DFT results

When Ba3P6O6N8 in #147 is calculated with r2SCAN meta-GGA, the hole effective mass m_h* in the (001) plane is 0.92 m₀.

We ran r2SCAN+rVV10 on ScUSe4 in #10 and found that its effective hole mass along a direction tilted 20° from the normal to the a–b plane is 0.67 m₀, its hole effective mass along [010] is 1.2 m₀ and its m_h* (20° from a) is 3.2 m₀.